Computed values

With r²SCAN+rVV10, we obtain for MnNbSe4 in P2/m a plasma energy of 2.48 eV, an rms electron group velocity at E_F of 3.85 ×10⁵ m/s, a product of resistivity and mean free path of 33.2 ×10⁻¹⁶ Ω m², a lowest plasma frequency ω_p of 1.19 eV, a largest principal plasma frequency of 3.19 eV and a ρλ product along the best axis of 21.7 ×10⁻¹⁶ Ω m². With r2SCAN, we obtain for Mg4NiIr in P4/mmm a plasma energy of 4.65 eV, an rms electron group velocity at E_F of 6.24 ×10⁵ m/s, a product of resistivity and mean free path of 16.2 ×10⁻¹⁶ Ω m², a lowest plasma frequency ω_p of 4.40 eV, a largest principal plasma frequency of 5.11 eV and a ρλ product along the best axis of 15.8 ×10⁻¹⁶ Ω m². Calculations on Mg2PdAg in P4/mmm with r2SCAN yield a plasma energy of 8.01 eV, an rms electron group velocity at E_F of 11.4 ×10⁵ m/s, a product of resistivity and mean free path of 8.93 ×10⁻¹⁶ Ω m², a lowest plasma frequency ω_p of 8.00 eV, a largest principal plasma frequency of 8.03 eV and a ρλ product along the best axis of 8.74 ×10⁻¹⁶ Ω m². Calculations on Y2Pt3GaSn4 in P-4m2 with r2SCAN yield a plasma energy of 3.98 eV, an rms electron group velocity at E_F of 7.27 ×10⁵ m/s, a product of resistivity and mean free path of 24.2 ×10⁻¹⁶ Ω m², a lowest plasma frequency ω_p of 2.36 eV, a largest principal plasma frequency of 4.58 eV and a ρλ product along the best axis of 19.3 ×10⁻¹⁶ Ω m². Calculations on Ba2Au3ZnSn4 in P-4m2 with r2SCAN yield a plasma energy of 4.71 eV, an rms electron group velocity at E_F of 7.83 ×10⁵ m/s, a product of resistivity and mean free path of 18.0 ×10⁻¹⁶ Ω m², a lowest plasma frequency ω_p of 3.17 eV, a largest principal plasma frequency of 5.32 eV and a ρλ product along the best axis of 14.1 ×10⁻¹⁶ Ω m². Calculations on NaCuPtO4 in C2/m with r²SCAN+U yield a plasma energy of 1.40 eV, an rms electron group velocity at E_F of 1.90 ×10⁵ m/s, a product of resistivity and mean free path of 54.2 ×10⁻¹⁶ Ω m², a lowest plasma frequency ω_p of 0.04 eV, a largest principal plasma frequency of 2.38 eV and a ρλ product along the best axis of 19.6 ×10⁻¹⁶ Ω m². With r2SCAN, we obtain for La6CoRu2 in P21/c a plasma energy of 1.97 eV, an rms electron group velocity at E_F of 2.32 ×10⁵ m/s, a product of resistivity and mean free path of 32.0 ×10⁻¹⁶ Ω m², a lowest plasma frequency ω_p of 1.76 eV, a largest principal plasma frequency of 2.14 eV and a ρλ product along the best axis of 28.0 ×10⁻¹⁶ Ω m². With r2SCAN, we obtain for Ba6Bi6O17 in Immm a plasma energy of 1.80 eV, an rms electron group velocity at E_F of 4.34 ×10⁵ m/s, a product of resistivity and mean free path of 74.9 ×10⁻¹⁶ Ω m², a lowest plasma frequency ω_p of 1.20 eV, a largest principal plasma frequency of 2.35 eV and a ρλ product along the best axis of 52.1 ×10⁻¹⁶ Ω m². With r2SCAN, we obtain for SrAuZn2Sn in Imm2 a plasma energy of 5.45 eV, an rms electron group velocity at E_F of 7.86 ×10⁵ m/s, a product of resistivity and mean free path of 13.6 ×10⁻¹⁶ Ω m², a lowest plasma frequency ω_p of 4.98 eV, a largest principal plasma frequency of 5.74 eV and a ρλ product along the best axis of 11.9 ×10⁻¹⁶ Ω m². Calculations on SrMg2AuGe in I4mm with r2SCAN yield a plasma energy of 4.65 eV, an rms electron group velocity at E_F of 7.34 ×10⁵ m/s, a product of resistivity and mean free path of 17.5 ×10⁻¹⁶ Ω m², a lowest plasma frequency ω_p of 3.93 eV, a largest principal plasma frequency of 5.82 eV and a ρλ product along the best axis of 12.9 ×10⁻¹⁶ Ω m². With r2SCAN, we obtain for CoRhTe6 in R-3 a plasma energy of 3.31 eV, an rms electron group velocity at E_F of 5.14 ×10⁵ m/s, a product of resistivity and mean free path of 24.8 ×10⁻¹⁶ Ω m², a lowest plasma frequency ω_p of 2.98 eV, a largest principal plasma frequency of 3.88 eV and a ρλ product along the best axis of 19.1 ×10⁻¹⁶ Ω m². Calculations on Fe4Ga in I4/m with r2SCAN yield a plasma energy of 6.20 eV, an rms electron group velocity at E_F of 5.32 ×10⁵ m/s, a product of resistivity and mean free path of 9.24 ×10⁻¹⁶ Ω m², a lowest plasma frequency ω_p of 6.20 eV, a largest principal plasma frequency of 6.21 eV and a ρλ product along the best axis of 9.22 ×10⁻¹⁶ Ω m². With r2SCAN, we obtain for V2Ru2Ge in R-3m a plasma energy of 4.05 eV, an rms electron group velocity at E_F of 4.39 ×10⁵ m/s, a product of resistivity and mean free path of 14.1 ×10⁻¹⁶ Ω m², a lowest plasma frequency ω_p of 4.00 eV, a largest principal plasma frequency of 4.15 eV and a ρλ product along the best axis of 13.8 ×10⁻¹⁶ Ω m². Calculations on La5YTe6 in C2/m with r²SCAN+rVV10 yield a plasma energy of 4.46 eV, an rms electron group velocity at E_F of 6.06 ×10⁵ m/s, a product of resistivity and mean free path of 16.0 ×10⁻¹⁶ Ω m², a lowest plasma frequency ω_p of 4.36 eV, a largest principal plasma frequency of 4.58 eV and a ρλ product along the best axis of 15.3 ×10⁻¹⁶ Ω m². Calculations on Sc6Rh2Sn in Immm with r2SCAN yield a plasma energy of 1.53 eV, an rms electron group velocity at E_F of 1.71 ×10⁵ m/s, a product of resistivity and mean free path of 40.3 ×10⁻¹⁶ Ω m², a lowest plasma frequency ω_p of 1.51 eV, a largest principal plasma frequency of 1.55 eV and a ρλ product along the best axis of 36.2 ×10⁻¹⁶ Ω m². Calculations on Li2ScHfPd2In2 in P-4m2 with r2SCAN yield a plasma energy of 2.69 eV, an rms electron group velocity at E_F of 3.24 ×10⁵ m/s, a product of resistivity and mean free path of 23.6 ×10⁻¹⁶ Ω m², a lowest plasma frequency ω_p of 2.43 eV, a largest principal plasma frequency of 2.81 eV and a ρλ product along the best axis of 22.0 ×10⁻¹⁶ Ω m². With r2SCAN, we obtain for V6CoIr in Pm-3 a plasma energy of 3.05 eV, an rms electron group velocity at E_F of 2.97 ×10⁵ m/s and a product of resistivity and mean free path of 17.1 ×10⁻¹⁶ Ω m². With r2SCAN, we obtain for MgZn4Bi in F-43m a plasma energy of 7.46 eV, an rms electron group velocity at E_F of 10.8 ×10⁵ m/s and a product of resistivity and mean free path of 10.1 ×10⁻¹⁶ Ω m². Calculations on SrIrGa3 in I4mm with r2SCAN yield a plasma energy of 5.30 eV, an rms electron group velocity at E_F of 6.78 ×10⁵ m/s, a product of resistivity and mean free path of 12.6 ×10⁻¹⁶ Ω m², a lowest plasma frequency ω_p of 4.39 eV, a largest principal plasma frequency of 5.70 eV and a ρλ product along the best axis of 10.8 ×10⁻¹⁶ Ω m². With r2SCAN, we obtain for Nb6CrRu in I4/mmm a plasma energy of 6.23 eV, an rms electron group velocity at E_F of 6.33 ×10⁵ m/s, a product of resistivity and mean free path of 8.50 ×10⁻¹⁶ Ω m², a lowest plasma frequency ω_p of 4.67 eV, a largest principal plasma frequency of 6.87 eV and a ρλ product along the best axis of 7.05 ×10⁻¹⁶ Ω m². Calculations on ThCo2SiC in Cmcm with r2SCAN yield a plasma energy of 2.06 eV, an rms electron group velocity at E_F of 1.99 ×10⁵ m/s, a product of resistivity and mean free path of 25.6 ×10⁻¹⁶ Ω m², a lowest plasma frequency ω_p of 1.87 eV, a largest principal plasma frequency of 2.34 eV and a ρλ product along the best axis of 21.9 ×10⁻¹⁶ Ω m². With r2SCAN, we obtain for Ca2Pd3CuSi4 in P-4m2 a plasma energy of 5.47 eV, an rms electron group velocity at E_F of 7.02 ×10⁵ m/s, a product of resistivity and mean free path of 12.0 ×10⁻¹⁶ Ω m², a lowest plasma frequency ω_p of 4.45 eV, a largest principal plasma frequency of 5.92 eV and a ρλ product along the best axis of 9.85 ×10⁻¹⁶ Ω m². With r²SCAN+rVV10, we obtain for AgIn2Se4 in P-42m a plasma energy of 2.40 eV, an rms electron group velocity at E_F of 3.17 ×10⁵ m/s, a product of resistivity and mean free path of 28.4 ×10⁻¹⁶ Ω m², a lowest plasma frequency ω_p of 1.32 eV, a largest principal plasma frequency of 2.79 eV and a ρλ product along the best axis of 22.0 ×10⁻¹⁶ Ω m². Calculations on ZrTiTe3 in Cmc21 with r²SCAN+rVV10 yield a plasma energy of 0.88 eV, an rms electron group velocity at E_F of 2.09 ×10⁵ m/s, a product of resistivity and mean free path of 148 ×10⁻¹⁶ Ω m², a lowest plasma frequency ω_p of 0.65 eV, a largest principal plasma frequency of 1.21 eV and a ρλ product along the best axis of 90.2 ×10⁻¹⁶ Ω m².